DFT results

r2SCAN+rVV10 predicts that a pristine Zn-O bond near the interface of non-crystalline Al2O3 on ZnO(11-20) (0.1 Å into the ZnO from interface 1, total charge 0, reaction: Zn-O + H2 → Zn-H + H-O) (remark: one path at one site in one model; the reactants have a lower arrangement; not checked against measurements) has an energy change from the isolated neutral site and gaseous H2 to the initial state of 2.18 eV.